Calculated properties

crystal & system & theory & remark & mole fraction at the temperature giving a vapor pressure of 1 Torr \\
\hline
gaseous Co2(CO)8 in the saturated vapor over solid Co2(CO)8 & crystalline molecular solid, P21/m symmetry, primitive-cell Z = 4 & PBE0-D4//rev-vdW-DF2 & the same calculation in rev-vdW-DF2 missed its lab check on differences between like compounds; melting and decomposition are ignored; this method overstates metal-organics' vapor pressures, on average over tenfold & 1 \\